crystal	system	theory	remark	C_Q (e²qQ/h) of ¹⁷O [MHz]	EFG tensor asymmetry
a-InGaZnO<sub>4</sub> (low density, 5.53 g/cc)	O atom (bonded to 4 In; 3.82 Å from the defect) at interstitial H (charge -1; as a hydroxyl; nearest metals Zn at 2.4 Å, Ga at 2.5 Å, In at 2.5 Å, In at 2.8 Å and Ga at 3.2 Å)	r²SCAN	such values missed their lab check; a learned potential made the glass; metals trap two of the electrons, and in HSE06 such forms are almost never as stable as charge +1; includes a lasting rearrangement of the glass	-3.62	0.14